Relaxed structures from a DFT study of the aqueous equilibrium [Sb(H2PO4)(OH)2(H2O)2] + H3PO4 ⇌ [Sb(H2PO4)2(OH)(H2O)] + 2 H2O; ligand, in any protonation state: phosphate

They can include metastable forms and fragments. Learned potentials proposed many of the starting structures.

A dissolved species (9 H, 11 O, 2 P and 1 Sb atoms, singlet), relaxed in B3LYP-D4 in a continuum of water:
23
pbc="F F F"
Sb 0.859 1.011 -0.837
O 1.616 -0.054 0.828
P 1.108 -1.215 1.706
O 0.264 -0.801 2.862
O 0.396 -2.251 0.745
O 2.358 -1.999 2.285
O -0.47 1.931 0.486
P -1.824 1.648 1.194
O -2.737 2.81 1.29
O -1.5 1.12 2.649
O -2.501 0.447 0.404
O 2.311 -0.789 -2.004
O -0.78 2.068 -2.482
O -0.499 -0.521 -1.012
H 2.975 -2.348 1.617
H -0.672 -0.749 -1.941
H -0.713 1.674 -3.368
H -0.821 0.374 2.712
H -1.694 1.895 -2.198
H 1.996 -1.675 -1.761
H -1.854 -0.049 -0.178
H -0.039 -1.778 -0.026
H 2.224 -0.748 -2.971

A dissolved species (7 H, 10 O, 2 P and 1 Sb atoms, singlet), relaxed in B3LYP-D4 in a continuum of water:
20
pbc="F F F"
Sb -0.544 -1.558 -1.017
O 1.131 -1.114 0.012
P 2.07 0.166 0.104
O 1.585 1.084 1.195
O 3.459 -0.423 0.639
O 2.229 0.758 -1.275
O -1.472 0.194 -0.54
P -1.882 0.956 0.761
O -0.763 1.995 1.076
O -3.151 1.829 0.4
O -2.232 0.037 1.881
O 0.32 -0.212 -2.661
O -1.329 -2.278 1.069
H 3.924 -0.987 -0.002
H 0.21 1.624 1.13
H -3.013 2.517 -0.275
H 1.136 0.252 -2.251
H 0.636 -0.731 -3.421
H -1.699 -1.477 1.552
H -0.613 -2.633 1.624

A dissolved species (7 H, 10 O, 2 P and 1 Sb atoms, singlet), relaxed in B3LYP-D4 in a continuum of water:
20
pbc="F F F"
Sb 1.012 0.57 1.153
O -0.49 1.807 0.361
P -0.599 2.709 -0.895
O -1.46 1.956 -1.969
O 0.851 2.73 -1.582
O -1.133 4.065 -0.627
O 0.706 -0.706 -0.444
P -0.568 -1.38 -1.021
O -1.529 -1.679 0.191
O -1.22 -0.622 -2.123
O -0.143 -2.788 -1.607
O 2.174 -1.514 1.905
O -0.558 -0.233 2.141
H 1.512 3.26 -1.104
H -1.284 -1.181 1.035
H -1.348 0.949 -2.028
H 0.267 -3.399 -0.969
H 1.596 -2.296 1.875
H 2.476 -1.455 2.828
H -0.263 -0.794 2.88

A dissolved species with 12 outer waters (33 H, 23 O, 2 P and 1 Sb atoms, singlet), relaxed in B3LYP-D4 in a continuum of water:
59
pbc="F F F"
Sb 0.623 1.524 -1.358
O 1.493 0.857 0.474
P 1.039 -0.019 1.653
O 0.585 0.755 2.854
O -0.085 -0.992 1.119
O 2.237 -0.958 2.059
O -0.447 2.846 -0.093
P -1.655 2.815 0.862
O -2.548 4.006 0.747
O -1.146 2.703 2.349
O -2.462 1.48 0.555
O 1.583 -0.737 -2.09
O -0.952 2.495 -2.984
O -0.904 0.205 -1.029
H 2.514 -1.544 1.269
H -1.055 -0.397 -1.806
H -1.285 1.854 -3.655
H -0.492 1.96 2.545
H -1.746 2.956 -2.606
H 0.884 -1.132 -2.655
H -2 0.89 -0.125
H -0.491 -0.667 0.257
H 2.418 -0.691 -2.629
O 0.057 -3.35 3.386
H -0.323 -4.043 3.945
H -0.418 -2.519 3.643
O -1.167 -1.003 4.187
H -0.514 -0.344 3.866
H -1.966 -0.806 3.645
O 4.973 -2.569 -1.495
H 5.115 -3.454 -1.865
H 4.164 -2.649 -0.935
O -3.348 -0.292 2.601
H -3.708 -1.041 2.101
H -3.036 0.335 1.915
O -1.75 0.64 -4.895
H -2.699 0.64 -5.101
H -1.308 0.772 -5.749
O 2.622 -2.4 -0.063
H 2.163 -1.867 -0.755
H 1.992 -3.124 0.191
O -0.879 -1.352 -3.231
H -1.218 -0.743 -3.931
H -1.369 -2.182 -3.328
O 0.896 -4.253 0.916
H 0.544 -3.894 1.767
H 0.113 -4.398 0.363
O 3.997 -0.713 -3.278
H 4.416 -1.411 -2.714
H 4.034 -1.06 -4.183
O -3.067 3.948 -2.014
H -3.926 3.518 -2.142
H -2.982 4.056 -1.039
O -3.321 5.473 2.949
H -4.036 6.048 2.638
H -3.057 4.953 2.155
O 4.293 -0.049 3.805
H 5.007 -0.7 3.736
H 3.602 -0.379 3.196

A dissolved species with 12 outer waters (31 H, 22 O, 2 P and 1 Sb atoms, singlet), relaxed in B3LYP-D4 in a continuum of water:
56
pbc="F F F"
Sb 1.174 -0.189 0.188
O -0.224 1.293 -0.424
P -0.419 2.291 -1.567
O -1.501 1.693 -2.559
O 0.957 2.332 -2.337
O -0.881 3.643 -1.12
O 0.604 -1.283 -1.461
P -0.776 -1.796 -1.966
O -1.644 -2.09 -0.67
O -1.457 -0.86 -2.911
O -0.557 -3.172 -2.664
O 1.996 -2.354 0.848
O -0.474 -0.744 1.216
H 1.024 3.024 -3.082
H -1.356 -1.537 0.13
H -1.46 0.686 -2.707
H 0.031 -3.861 -2.163
H 1.243 -3.002 0.908
H 2.306 -2.205 1.782
H -0.303 -1.384 1.959
O 3.298 -3.533 -1.292
H 4.064 -4.065 -1.03
H 3.011 -3.07 -0.473
O -1.446 -0.416 4.904
H -2.402 -0.517 5.028
H -1.347 0.338 4.278
O 1.88 1.043 3.339
H 2.353 1.567 2.675
H 0.92 1.233 3.185
O 0.925 -4.873 -1.469
H 0.648 -4.873 -0.534
H 1.829 -4.465 -1.454
O -0.192 -2.372 3.394
H -0.685 -1.762 3.994
H 0.76 -2.199 3.57
O -0.171 -4.02 1.111
H -0.829 -3.586 0.539
H -0.339 -3.643 2.001
O -1.395 3.774 1.605
H -1.236 3.736 0.631
H -2.318 4.053 1.697
O 2.472 -1.605 3.383
H 3.222 -1.775 3.972
H 2.324 -0.622 3.383
O 1.086 4.163 -4.173
H 0.249 4.663 -3.969
H 0.96 3.804 -5.065
O -2.79 3.298 -4.484
H -2.415 2.672 -3.828
H -3.742 3.313 -4.302
O -0.816 1.403 2.91
H -0.859 0.705 2.217
H -1.061 2.247 2.457
O -1.23 5.311 -3.328
H -1.873 4.742 -3.809
H -1.137 4.848 -2.464
